First-principles data

DFT-r2SCAN gives Ru₂ZrAl (Fm3̄m, No. 225) (remark: metallic, and in good metals electrons carry most of the heat) a B/G ratio of 2.40, a compressional wave velocity of 6.02 km s⁻¹, a transverse wave speed cT of 3.11 km s⁻¹, a Debye-averaged speed of sound of 3.49 km s⁻¹, a θ_Debye of 418 K and a κL,min of 1.1 W/(m·K).
DFT-r2SCAN gives BaCa₂Pt₂ (Cmc2₁, No. 36) (remark: metallic, and in good metals electrons carry most of the heat) a B/G ratio of 2.64, a compressional wave velocity of 3.16 km s⁻¹, a transverse wave speed cT of 1.58 km s⁻¹, a Debye-averaged speed of sound of 1.78 km s⁻¹, a θ_Debye of 174 K and a κL,min of 0.38 W/(m·K).
DFT-r2SCAN gives NASICON-type SrZr₄(PO₄)₆ a B/G ratio of 1.41, a compressional wave velocity of 6.10 km s⁻¹, a transverse wave speed cT of 3.69 km s⁻¹, a Debye-averaged speed of sound of 4.08 km s⁻¹, a θ_Debye of 495 K and a κL,min of 1.2 W/(m·K).
DFT-r2SCAN gives Fe₅Co₂ (P1̄, No. 2) (remark: metallic, and in good metals electrons carry most of the heat) a B/G ratio of 1.93, a compressional wave velocity of 6.35 km s⁻¹, a transverse wave speed cT of 3.51 km s⁻¹, a Debye-averaged speed of sound of 3.91 km s⁻¹, a θ_Debye of 517 K and a κL,min of 1.5 W/(m·K).
DFT-r2SCAN gives DyS₂ (P4/nmm, No. 129) (remark: metallic, and in good metals electrons carry most of the heat) a B/G ratio of 2.04, a compressional wave velocity of 5.08 km s⁻¹, a transverse wave speed cT of 2.77 km s⁻¹, a Debye-averaged speed of sound of 3.09 km s⁻¹, a θ_Debye of 341 K and a κL,min of 0.81 W/(m·K).
DFT-r2SCAN gives Pb₂ZrTiO₆ (P4mm, No. 99) a B/G ratio of 2.28, a compressional wave velocity of 4.67 km s⁻¹, a transverse wave speed cT of 2.46 km s⁻¹, a Debye-averaged speed of sound of 2.75 km s⁻¹, a θ_Debye of 341 K and a κL,min of 0.93 W/(m·K).
r2SCAN+rVV10 predicts that Sr₂MgPt (R3m, No. 160) (remark: metallic, and in good metals electrons carry most of the heat) has a B/G ratio of 2.80, a compressional wave velocity of 2.78 km s⁻¹, a transverse wave speed cT of 1.37 km s⁻¹, a Debye-averaged speed of sound of 1.53 km s⁻¹, a θ_Debye of 140 K and a κL,min of 0.29 W/(m·K).
DFT-r2SCAN predicts that Y₂Co₂Al (C2/c, No. 15) (remark: metallic, and in good metals electrons carry most of the heat) has a B/G ratio of 2.50, a compressional wave velocity of 4.72 km s⁻¹, a transverse wave speed cT of 2.41 km s⁻¹, a Debye-averaged speed of sound of 2.70 km s⁻¹, a θ_Debye of 303 K and a κL,min of 0.75 W/(m·K).